With HSE06 on r2SCAN geometries, we obtain for selenium-doped cubic BN (space group F-43m), 6.25% N-site substitution, 5.3×10²¹ cm⁻³ (neutral dopants in a periodic supercell, undoped r2SCAN lattice parameters, without SOC) (remark: this method missed its lab check; the Fermi level is uncertain) a Fermi level position with respect to the valence band edge (E_F − E_v) of 5.958 eV.

With r2SCAN on PBEsol geometries, we obtain for randomly placed As atoms on Ru sites in Ru in P63/mmc (12.0 per 100 lattice sites) a g(E_F), electronic density of states per atom at the Fermi level of 0.81 states/(eV atom).

With DFT (r2SCAN), we obtain for a free-standing (100) slab, 2.93 nm thick, of TiSi in Pnma, No. 62 ([010] transport at 300 K, 36 atomic layers, two Ti-terminated surfaces with an as-cut outer Ti–Si interlayer distance of 0.86 Å) (remark: not checked against measurements) a Sharvin conductance per width G_Sh/W at a Fermi-level offset of -0.2 eV of 12.2 G₀/nm, a Sharvin conductance per width G_Sh/W at a Fermi-level offset of -0.1 eV of 9.45 G₀/nm, a Sharvin conductance per width G_Sh/W at a Fermi-level offset of +0.1 eV of 8.25 G₀/nm and a Sharvin conductance per width G_Sh/W at a Fermi-level offset of +0.2 eV of 9.42 G₀/nm.

With r2SCAN+rVV10, we obtain for a 6-atom Pd cluster on the hydroxylated m-HfO2 (-111) surface, with terminal and bridging OH coverages of 2.3 and 2.3 nm⁻² (lowest-energy structure found, unreacted with the surface) (remark: this method missed its lab check) a binding energy per atom relative to isolated adatoms (positive = bound) of 0.26 eV, a dissociation energy for loss of one atom as an isolated adatom of 0.74 eV, an E_b = (E_slab + n E_atom − E_cluster/slab)/n of 2.98 eV, a dissociation energy into adsorbed 4-atom and 2-atom clusters of 1.40 eV and a dissociation energy into adsorbed 3-atom and 3-atom clusters of 2.43 eV.

Calculations on the reaction Al(N(CH3)2)3* → Al(N(CH3)2)2* + N(CH3)2* on Al/Ni-terminated NiAl(110) precovered with 3.0 (Cp) per nm² (A = 1.64 nm²) with harmonic transition-state theory on optB88-vdW//rev-vdW-DF2 (remark: the same calculation in rev-vdW-DF2 missed its lab check on clean surfaces' barriers; the layer rearranges into a higher form than its reference, and a lower one may exist; may be too fast, as any rise to the separated fragments isn't counted) yield a log10 of the rate constant of the forward reaction in s⁻¹ at 200 °C of 2.2, a log10 of the rate constant of the forward reaction in s⁻¹ at 300 °C of 3.5, a log10 of the rate constant of the forward reaction in s⁻¹ at 400 °C of 4.4 and a decadic logarithm of the reactive sticking coefficient at 300 °C in the absence of blocking by the layer of -4.9.

With r2SCAN on r2SCAN+rVV10 geometries, we obtain for intact adsorbed HF on Si(100)(2×1) with 0.5 ML OH and 0.5 ML H paired on each dimer, with OH confined to one side of the row (areal coverage of 0.85 per square nanometer) (remark: the surface is metastable, as it has a lower form) an E_vac(with adsorbate) − E_vac(without adsorbate) of 0.38 eV.

With HSE06 ΔSCF on r2SCAN geometries, we obtain for F on O's site in wurtzite BeO in P63mc (charge -1, atom: Be with 3 O at 1.65 to 1.67 Å and 3 Be at 2.06 to 2.17 Å, 2.8 Å from the defect) (remark: such values missed their lab check, which had only other elements) a Be 1s XPS chemical shift relative to the defect-free host of -2.08 eV.

With rev-vdW-DF2, we obtain for HfCp(NH)Cl3 adsorbed on Hf/N-terminated HfN(100) a net Bader charge of the adsorbate of -1.42 e, a work function shift on adsorption at 1 adsorbate per 1.54 nm² of 0.18 eV and a highest-frequency harmonic mode of the adsorbate of 3420 cm-1.

With HSE06-D3(BJ)//r2SCAN+rVV10, we obtain for the reaction AsH3(g) + Cl* → AsH2* + HCl(g) (exchange with a surface group; the molecule's H atom bonds to the surface group's Cl atom, and the rest of the molecule stays on the surface) at a surface In atom on otherwise unpassivated InP(110) surface (neighbouring P atom carrying H, lateral cell area 1.47 nm²) (remark: not checked against measurements; the barrier may be largely the molecule's release from another site; the saddle may be that of another motion) an activation energy from the adsorbed state of 1.26 eV, a TS energy vs. separated reactants of 0.22 eV, a reverse reaction barrier relative to the adsorbed product state of 0.02 eV and an overall reaction barrier, maximum energy rise from any state to a subsequent state, including product desorption of 1.69 eV.

Calculations on a bilayer of GaSe-type GaInTe2 (Te-Ga-In-Te from the bottom) in AbbA CaaC stacking (stacking sequence read from the bottom up, capital letters denote anions) with HSE06-D3(BJ) on r2SCAN+rVV10 geometries (remark: not checked against measurements) yield an electrostatic potential of the top vacuum region relative to the bottom one of -197.9 mV.

Calculations on O vacancy close to the Si(001)/SiO2 interface (0.0 Å into the Si from interface 1, total charge 0, reaction: Si-Si + NH3 → Si-NH2 + H-Si) with hybrid DFT (HSE06) (remark: one path at one site in one model; the bonds that change differ from those named; may include a change elsewhere in the stack; not checked against measurements) yield a ΔE_rxn of 0.58 eV.

Calculations on an O atom (bonded to 4 Zn; 2.19 Å from the defect) at an O vacancy with one H 3.6 Å away (charge -1; as H on metal; the missing O was bonded to 4 Zn; the metals nearest to the vacant site are Zn at 1.6 Å, In at 1.6 Å, Zn at 1.9 Å, Zn at 3.3 Å and Zn at 3.5 Å) in amorphous oxide with a metal composition of In:Ga:Zn = 1:3:6 with HSE06 on r2SCAN geometries (remark: such values missed their lab check; a learned potential made the glass; metals trap two of the electrons, and in HSE06 such forms are almost never as stable as charge +1) yield a C_Q(¹⁷O) of 4.13 MHz.

Calculations on amorphous indium tungsten zinc oxide (In:W:Zn = 3:1:2 in atomic ratio) with interstitial hydrogen (155-atom model no. 2) with DD-PBE0 + transition-state theory with r2SCAN prefactors (remark: a learned potential made the glass; the activation energy is too high, to judge by measurements on In-Ga-Zn oxides) yield a trap-limited defect diffusivity at 100 °C as log10(D in cm²/s), E_F at the CBM, trapping in charge state -1 of -30.9, a trap-limited defect diffusivity at 200 °C as log10(D in cm²/s), E_F at the CBM, trapping in charge state -1 of -24.5, a trap-limited defect diffusivity at 300 °C as log10(D in cm²/s), E_F at the CBM, trapping in charge state -1 of -20.2 and a trap-limited defect diffusivity at 400 °C as log10(D in cm²/s), E_F at the CBM, trapping in charge state -1 of -17.3.

With r2SCAN on HSE06 geometries, we obtain for As on N's site next to Fe on Ga's site in wurtzite GaN in P63mc (charge +1, spin 2, about C3v symmetry, nucleus: N with 1 Fe at 1.91 Å and 3 Ga at 1.95 to 1.98 Å, 1.91 Å from the atom with the most spin, mean of 3 alike) (remark: may be spin-contaminated; the sign means little, as η is near 1) a ¹⁴N quadrupole coupling constant e²qQ/h of 0.56 MHz.

With rev-vdW-DF2, we obtain for the band of the antisymmetric Si-H stretch of SiH2 bonded to two Si (one mode per cell) at the reacting site after the step Si2H6(g) → Si2H5* + H* (at the two atoms of one dimer (bare Si and bare Si)) on clean Si0.5Ge0.5(001) with the 2×1 reconstruction (simulation cell of 2.5 nm²) (remark: the product may have lower forms) a vibrational frequency in the harmonic approximation of 2119 cm-1.

Calculations on the nearest metal to an H on metal at an O vacancy holding one H (charge -1; with two electrons trapped on metals) in amorphous In-Ga-Zn oxide (In:Ga:Zn = 10:1:1) with LAK on r2SCAN geometries (remark: such values missed their lab check, which had only other elements; a learned potential made the glass; most sites may ionize in a larger cell; some sites aren't minima in HSE06; some sites include a lasting rearrangement of the glass; most sites are probably less stable than at charge +1) yield a ¹¹⁵In C_Q magnitude (mean of 17 In sites) of 244 MHz, a smallest absolute ¹¹⁵In quadrupole coupling constant C_Q among 17 sites where the atom is In of 67 MHz, a max. absolute ¹¹⁵In QCC (C_Q, 17 In sites) of 434 MHz, a ¹¹⁵In C_Q magnitude std. dev. (1σ, 17 In sites) of 103 MHz, an average of abs(C_Q) for indium-115 over the 11 sites where it is bound to 4 O and 1 H of 251 MHz and an average of abs(C_Q) for indium-115 over the 6 sites where it is bound to 5 O and 1 H of 233 MHz.

Calculations on Ca incorporated on the Ga sublattice complexed with a H interstitial in monoclinic Ga2O3 (on Ga bonded to 6 O at 2.00 Å on average, magnetization 1 μB per cell at charge +1 and 0 μB per cell at charge 0) with hybrid DFT (HSE06) (remark: from an extrapolated curve; such barriers missed their lab check, and real ones can be far lower) yield an E_b (Marcus), electron capture, q = +1 of 1.51 eV.

With ωB97M-V/SMD//B3LYP-D4, we obtain for the intermediate in the aqueous cleavage of the Si-O bond of Si(OH)3-OSi(CH3)3 (a cluster model of a silylated oxide or low-k film) by F⁻ (3 further explicit waters, etchant at 1 mol/L, associative path; at this point: adduct) a Wiberg bond order (WBO) of the silicon–oxygen bond to the leaving group of 0.55, an IAO-derived charge of the silicon center of 1.90 e, a leaving O atom charge (IAO) of -1.01 e and a new-bond Si–F Wiberg index of 0.47.

Calculations on a Si dangling bond (backed by three Si) with added O near the interface of HfSiO4 on Si(001) (0.6 Å into the Si from interface 2, the lower (001) face of Si against HfSiO4) with HISS (remark: one site in one model; the site was built around H, so may be tight; a lower structure may be missing; the defect moves or rebonds away from this site; not checked against measurements) yield an O binding energy at fixed charge state q = 0 (free-atom reference, positive = bound) of 4.38 eV.

Calculations on a free-standing 1.23 nm thick (100) film of Ni2Si in Pnma (30 atomic layers, both faces Ni-terminated and cut 0.63 Å above the next Ni layer) with RPBE on rescaled r2SCAN geometries yield a g(E_F), electronic density of states per atom at the Fermi level of 0.551 states/(eV atom).

Calculations on P incorporated on the Si sublattice complexed with a Zr vacancy in zircon (ZrSiO4) (charge 0, spin 1/2, about C1 symmetry, nucleus: P with 4 O at 1.50 to 1.57 Å, part of the defect, 3.28 Å from the atom with the most spin) with PBEsol on HSE06 geometries (remark: this charge is never the stable one; the isotropic part lacks core polarization; in a test radical the isotropic part was over 25% off the all-electron value) yield a ³¹P Fermi contact hyperfine constant of -2.94 MHz and a ³¹P anisotropic hyperfine coupling constant b (A∥ = a + 2b) of 0.56 MHz.

With rev-vdW-DF2 on r2SCAN+rVV10 geometries, we obtain for one Ne atom on free-standing graphene with a 16-atom hole (four rings, fused as in pyrene) whose 10 rim atoms are replaced by O (remark: r2SCAN+rVV10 missed its lab check on the few such cases measured) an E_ads (physisorption, negative = bound) of -0.033 eV.

With DFT (r2SCAN), we obtain for bulk SiGe (F-43m) in which Cd substitutes for 6.25% of the Ge (N_Cd = 1.5×10²¹ cm⁻³) (ordered alloy, neutral dopants in a periodic supercell, undoped r2SCAN lattice parameters, without SOC) (remark: not checked against measurements) a calculated undoped host band gap of 0.774 eV.

With ωB97M-V/SMD//B3LYP-D4, we obtain for the first transition state in the aqueous cleavage of the Hf-O bond of Hf(OH)3-OHf(OH)3 (a cluster model of HfO2) by F⁻ (4 further explicit waters, etchant at 1 mol/L, a path on which the metal first binds the new group; at this point: Hf-F forms) a Wiberg bond order (WBO) of the hafnium–oxygen bond to the leaving group of 0.49, an IAO-derived charge of the hafnium center of 1.71 e, a leaving O atom charge (IAO) of -0.82 e and a Wiberg index of the developing Hf···F bond of 0.12.

With PBEsol ΔSCF on r2SCAN+rVV10 geometries, we obtain for an N atom (bonded to 3 C and Al) of intact adsorbed AlH3(NMe3) on bare Rh(111) slab (areal coverage of 1.01 per square nanometer) (remark: not checked against measurements; partly dissociated, with a bond stretched by over 18%; the hole is probably overscreened in this small cell) a core-level N 1s binding-energy shift (relative to N bonded to 3 C and Al in gaseous AlH3(NMe3), after adding the adsorbate-free surface's work function) of 0.79 eV.

With rev-vdW-DF2, we obtain for an isolated Zn adatom on the clean p(2×2) buckled-dimer Ge(100) surface (remark: the same calculation in r2SCAN+rVV10 missed its lab check on barriers) a lowest hopping diffusion barrier of 0.405 eV and a second-lowest directional hopping barrier for surface diffusion of 0.516 eV.

Calculations on brittle cleavage parallel to the (0001) crystallographic plane of Al3Ir in P63/mmc, No. 194 (Na3As prototype, cleavage between planes spaced 1.24 Å, both surfaces ending in Al) with PBEsol on rescaled r2SCAN geometries (remark: not checked against measurements) yield an ideal work of separation W_sep to create two unrelaxed surfaces of 3.34 J/m2 and a critical stress σ_c for rigid cleavage, estimated at the r²SCAN peak-stress opening of 23.0 GPa.

With HSE06-D3(BJ) on r2SCAN+rVV10 geometries, we obtain for a parallel bilayer of GaSe-type AlS on PtS2 in AbC BccB stacking (registry given bottom first, anions in caps, strained to a shared lattice constant a) (remark: not checked against measurements; sensitive to the layer spacing, which this method didn't relax) an energy relative to AbC AbbA stacking of 9.29 meV per unit cell.

With LC-ωPBE-D3(BJ)/SMD//B3LYP-D4, we obtain for aqueous-phase scission of the silicon–oxygen bond in Si(OH)2F-OSi(OH)3 (a molecular model for SiO2) by the F⁻ ion (associative attack at 1 molar etchant, with 2 more water molecules included explicitly) (remark: this method missed its lab check) a Gibbs energy change ΔG for forming the prereaction complex from the separated reactants at 25 °C of -16.2 kJ mol⁻¹, an activation free energy from the separated reactants to the first transition state (Si–F bond formation) at 25 °C of 3.2 kJ mol⁻¹, a free energy of the adduct intermediate relative to the isolated reactants at 25 °C of -17.3 kJ mol⁻¹, a free energy of the second transition state (Si–O bond breaking) relative to the isolated reactants at 25 °C of 47.9 kJ mol⁻¹ and a relative free energy of the product complex (PC) at 25 °C, with the sum of the isolated reactants set to zero of -10.3 kJ mol⁻¹.

Calculations on N on O's site in anatase TiO2 in I41/amd (net spin 0 μB at charge +5 and 1 μB at charge +4) with DFT (r2SCAN) (remark: it has rearranged away from the named sites; one charge is never the lowest (negative U); the host also self-traps holes; such barriers missed their lab check, and real ones can be far lower) yield a classical activation energy for hole capture at charge +4, from the CC diagram of 0.00 eV.

Calculations on Nb substituting for one Si atom at a depth of 2.8 Å in Si/Ti-terminated C54-TiSi2(131) (axis convention a < b < c) with rev-vdW-DF2 (remark: this method missed its lab check on pure metals) yield an E_sub (Nb replacing Si, solid Nb and Si as references) of 1.13 eV and an impurity segregation energy, E(this site) − E(same site type 4.6 Å deep) of -0.32 eV.

Calculations on C incorporated on the Al sublattice complexed with F incorporated on the O sublattice in α-Al2O3 in R-3c, No. 167 (charge +3, spin 1/2, about C1 symmetry, nucleus: Al with 5 O at 1.81 to 2.00 Å, 2.0 Å from the atom with the most spin) with hybrid DFT (HSE06) (remark: the isotropic part lacks core polarization) yield a principal ²⁷Al hyperfine coupling of smallest magnitude of -10.7 MHz, an intermediate-magnitude principal component of A(²⁷Al) of -13.4 MHz and a principal ²⁷Al hyperfine coupling of largest magnitude of -13.7 MHz.